Simulation summary

[RPBE on r2SCAN geometries] Nb4N3 (I4/mmm), Cu on N's site, the lowest of the inequivalent sites (remark: not checked against measurements): solution energy (against bulk Cu and N2) = 5.09 eV
[r2SCAN] alpha-quartz SiO2 (P3221), interstitial Pt: Bader charge of the Pt atom (defect charge +2) = 0.95 e, Bader charge of the Pt atom (defect charge +1) = 0.52 e, Bader charge of the Pt atom (defect charge 0) = -0.18 e, Bader charge of the Pt atom (defect charge -2) = -1.35 e
[r2SCAN+rVV10] non-crystalline InGaZnO4 carrying 6.9 OH per nm² of surface, surface O atom (bonded to Zn and Ga, and to Ta of the adsorbate; 0.2 Å below the adsorbate-free surface's top heavy atom) beside reacted Ta(NMe2)5 (turned into C10H31N5Ta (with H from the slab, on Ga and O)), adsorbed at a surface density of 0.86 × 10¹⁴ per cm² (remark: one small patch, and a learned potential made the glass; the surface is metastable, as it has a lower form; other products may be lower): bond length O-Zn = 1.95 Å, bond length O-Ga = 2.18 Å, bond length O-Ta (to the adsorbate) = 1.98 Å
[r2SCAN] amorphous In-Zn-O with In:Zn = 1:5, Zn atom (neighbours O at 1.90, 2.04 and 2.20 Å; nearest metal Zn at 2.71 Å; 1.8 Å from the defect) with the most spin in its sphere at an O vacancy (charge +1; the missing O was bonded to 4 Zn; nearest metals Zn at 1.8 Å, Zn at 2.1 Å, Zn at 2.3 Å, Zn at 2.6 Å and Zn at 3.6 Å) (remark: not checked against measurements; a learned potential made the glass; it may ionize in a larger cell; the isotropic part lacks core polarization; this form is never the stable one in HSE06): isotropic ⁶⁷Zn hyperfine coupling = 263 MHz, principal ⁶⁷Zn hyperfine value (smallest in size) = 255 MHz, principal ⁶⁷Zn hyperfine value (middle in size) = 256 MHz, principal ⁶⁷Zn hyperfine value (largest in size) = 278 MHz
[RPBE on r2SCAN geometries] Pt (Fm-3m), Mg_Pt at the (111) CTB (remark: not checked against measurements): segregation energy (on the site nearest the fault plane, negative if bound) = 0.008 eV, segregation energy (on the lowest site near the fault, negative if bound) = -0.045 eV
[PBEsol] monoclinic (P21/c) ZrO2 with N on 3.12% of the anion sites and F on 3.12% of the anion sites, Zr32O60N2F2 supercell, zero stress: mean static permittivity (at fixed strain) = 20.4, lowest principal static permittivity (at fixed strain) = 17.1, middle principal static permittivity (at fixed strain) = 21.5, highest principal static permittivity (at fixed strain) = 22.6
[r2SCAN] amorphous InGaZnO_x (In/Ga/Zn molar ratio 2/1/1), O atom (bonded to 2 In and 1 Zn; to 2 In, 1 Ga and 1 Zn without the defect; 3.56 Å from the defect) at interstitial H (charge -1; as a hydroxyl; nearest metals Zn at 2.1 Å, Zn at 2.3 Å, Ga at 2.3 Å, In at 2.7 Å and In at 3.0 Å) (remark: such values missed their lab check; a learned potential made the glass; it may ionize in a larger cell; metals trap two of the electrons, and in HSE06 such forms are almost never as stable as charge +1): quadrupole coupling C_Q of ¹⁷O = 4.06 MHz, field-gradient asymmetry η = 0.31
[CCSD(T)//ωB97X-D3(BJ)] neutral loss of NH2 on electron ionization of gaseous GeF(NH2)3 (products: GeF(NH2)2⁺ + NH2 + 2 e⁻) (remark: not checked against measurements): thermochemical threshold energy at 0 K = 10.94 eV
[r2SCAN with HSE06 band edges] diamond-cubic Ge (Fd-3m), substitutional Ag atom (remark: a charge may not be stable; a further charge may be stable; this method missed its lab check): highest stable charge = 1 e, lowest stable charge = -2 e
[r2SCAN on HSE06 geometries] wurtzite ZnO, F on the O site neighboring Cu on the Zn site, charge +1, spin 1/2, about Cs symmetry, nucleus: Cu with 3 O at 1.87 to 1.90 Å, part of the defect and with the most spin (remark: transition-metal guests' couplings missed their lab check; much of the isotropic part may be the PAW potential's error; the orbital term is left out, and may be large): isotropic ⁶³Cu hyperfine coupling a = -226 MHz
[r2SCAN + spin-orbit coupling] Sc2Os5B4 (Pbam), geometry optimized at the r²SCAN level, axis convention c < a < b: ballistic conductance per area (across the (111) plane) = 0.143 ×10¹⁵ S/m²
[r2SCAN] B1-phase Ga0.75Sc0.25N with Lu occupying 8.33% of cation sites, stress-free, Ga32Sc12Lu4N48 SQS supercell, one configuration (remark: not checked against measurements): lattice constant a = 4.351 Å
[optB88-vdW//rev-vdW-DF2] CNH* → CN* + H* on the Si-terminated C54-TiSi2(111) surface (remark: the same calculation in rev-vdW-DF2 missed its lab check; the surface itself rearranges): activation barrier from the adsorbed reactant = 1.09 eV
[r2SCAN+rVV10] ZrO2 in the orthorhombic Pbcn structure with 18.8% Sn substitution on the cation sublattice, stress-free, Zr26Sn6O64 SQS supercell, one configuration (remark: not checked against measurements): energy relative to the polar Pca21 phase = 31.8 meV per formula unit
[DD-RSH-CAM] diamond (C), interstitial Ar (remark: the carriers may be the host's own; a lower state may be missing; this method missed its lab check): highest stable charge = 2 e, lowest stable charge = 0.00 e
[transition-state theory on r2SCAN+rVV10] pristine Ru(0001), reaction [C6H6N]* + Ru(PhEt)(Et-chd) → [C6H6N]Ru(PhEt)* + Et-chd (Ru(PhEt)(Et-chd) = (1-ethyl-1,4-cyclohexadiene)(ethylbenzene)ruthenium) at a full inhibitor layer of aniline (bound by aniline → C6H6N* + ½ H2; 1.9 per nm²), less one molecule per cell,, 1.57 nm² supercell, gas pressure 10 Pa (remark: not checked against measurements; a spectator ligand has slipped on or left its metal; from a constrained structure, not a true saddle; with estimated vibrations): log10 of the net rate per site in s⁻¹, ignoring competing reactions (150 °C) = -29.5, log10 of the net rate per site in s⁻¹, ignoring competing reactions (250 °C) = -21.4, log10 of the net rate per site in s⁻¹, ignoring competing reactions (350 °C) = -15.9
[a collision-limit estimate on CCSD(T)//PBE0-D3(BJ)] gas-phase reaction Hf(CF3)(NMe2)3 → Hf(NMe2)3 + CF3 (remark: not checked against measurements): log10 of an upper bound on the high-pressure rate constant in s⁻¹ (200 °C) = -20.4, log10 of an upper bound on the high-pressure rate constant in s⁻¹ (300 °C) = -13.4, log10 of an upper bound on the high-pressure rate constant in s⁻¹ (400 °C) = -8.6
[r2SCAN-D4//PBE0-D3(BJ)] gas-phase reaction SiMe(OMe)3 + HF → SiF(OMe)3 + CH4: reaction enthalpy at 298 K = -155.5 kJ/mol
[ωB97M-V//ωB97X-D3(BJ)] gaseous Bi(OMe)3, name: trimethoxobismuth (remark: not checked against measurements): vertical ionization energy = 9.72 eV, adiabatic ionization energy = 8.84 eV, adiabatic electron affinity = 0.74 eV, anion vertical detachment energy = 2.46 eV
[r2SCAN+rVV10//rev-vdW-DF2] IrAl(110) slab with Al/Ir termination and a NH adsorbate layer, 1.02 nm² of surface per periodic cell (remark: not checked against measurements; the surface itself rearranges): mean formation energy per adsorbate (9.8 per nm², against NH3(g) and H2(g)) = -0.10 eV, mean formation energy per adsorbate (11.7 per nm², against NH3(g) and H2(g)) = 0.07 eV, mean formation energy per adsorbate (12.7 per nm², against NH3(g) and H2(g)) = 0.19 eV, mean formation energy per adsorbate (13.7 per nm², against NH3(g) and H2(g)) = 0.34 eV
[r2SCAN] GaN (P63mc) with Zn on 1.39% of the Ga sites (6.1×10²⁰ cm⁻³), periodic array of neutral dopants, at the undoped r2SCAN lattice, no spin-orbit coupling (remark: the same calculation in HSE06 missed its lab check): calculated change in the band gap (undoped host with as many holes in jellium) = 0.015 eV, rise of the absorption edge (undoped host with as many holes in jellium) = 0.186 eV, optical effective mass (undoped host with as many holes in jellium) = 1.48 m_e, unscreened plasma energy (undoped host with as many holes in jellium) = 0.754 eV
[transition-state theory on PBEsol with r2SCAN+rVV10's prefactor] a single Ru adatom on Cu(111) with In in a quarter of its top layer (remark: not checked against measurements; functionals disagree on its spin; the added element's arrangement is assumed; the prefactor is assumed, and may be tenfold off): rate per path of exchange with a surface atom (25 °C) = 0.00075 s⁻¹, rate per path of exchange with a surface atom (100 °C) = 0.98 s⁻¹, rate per path of exchange with a surface atom (250 °C) = 3500 s⁻¹, rate per path of exchange with a surface atom (400 °C) = 330000 s⁻¹
[transition-state theory on HSE06-D3(BJ)//r2SCAN+rVV10 (no better than guessing on published processes)] adsorbate-free Si(100) with dimers buckled in a p(2×2) pattern relative to a-HfO2 (OH coverage 6.7 nm⁻²), initial uptake of (tert-butyl)phosphine with no inhibitor, at 10 Pa precursor (remark: r2SCAN+rVV10 missed its lab check on sticking probabilities; first steps on ideal surfaces, not a film's selectivity; one patch of a glass that a learned potential made; the limits are for a further step that takes 1 s or no time; this approach missed its lab check on selectivity; uptake on bare Si may be too low): lower limit of log10 of the uptake rate on bare Si over that on HfO2 (400 °C) = 3.7, lower limit of log10 of the uptake rate on bare Si over that on HfO2 (500 °C) = 1.8, lower limit of log10 of the uptake rate on bare Si over that on HfO2 (600 °C) = 0.6, upper limit of log10 of the uptake rate on bare Si over that on HfO2 (400 °C) = 12.9, upper limit of log10 of the uptake rate on bare Si over that on HfO2 (500 °C) = 12.1, upper limit of log10 of the uptake rate on bare Si over that on HfO2 (600 °C) = 11.3
[r2SCAN+rVV10] Al,F-codoped monoclinic Hf0.5Zr0.5O2 (P21/c) with Al on 3.12% of cation sites and F on 1.56% of anion sites, stress-free, Zr16Hf15AlO63F SQS supercell, one configuration: monoclinic angle = 99.1 degrees, volume per cation site = 34.60 Å³